First-principles data

According to DFT-PBEsol, monoclinic Mg2Hg2SeTe3 (No. 6) has an enthalpy of formation of -0.50 eV atom⁻¹.
At the PET-OMAD-S (machine-learned potential) level, tetragonal Cs2PbBrI5 (No. 107) shows a V/N of 42.4 Å^3/atom.
According to DFT-PBEsol, tetragonal TiCoCu2Al8 (No. 89) has a calculated density of 4.150 g/cm³, an average distance from each atom to its closest neighbor of 2.504 angstrom, an a-axis lattice constant of 6.075 angstrom, a lattice parameter c of 4.876 angstrom and an average Co-site bond length (10 nearest neighbors) of 2.534 angstrom.
According to DFT (LDA), In3P2As (Imm2) has a V/N of 25.4 Å^3/atom.
At the DFT-PBE level, zinc-blende GaN (F-43m) shows an average high-frequency dielectric constant of 6.245, a static refractive index n(0) averaged over directions of 2.499 and a birefringence (ne − no) of 0.000. As measured, it has an electronic permittivity of 5.35 (zinc blende, single crystal, 300 K) and a refractive index of 2.5 (zincblende, at 413 nm).
At the Tersoff (force field) level, monoclinic CSi7 (No. 8) (-1.5% biaxial strain in the (001) plane) shows a V/N of 16.8 Å^3/atom.
According to DFT-PBEsol, a 2D form of TiVS4 (on the lattice of HfVS4) has a net magnetization of 0.17 μB per atom.
According to PW91, Hg2Zn2S3Se (P3m1) (+1.2% biaxial strain in the (11-20) plane) has a calculated bandgap of 0.00 eV.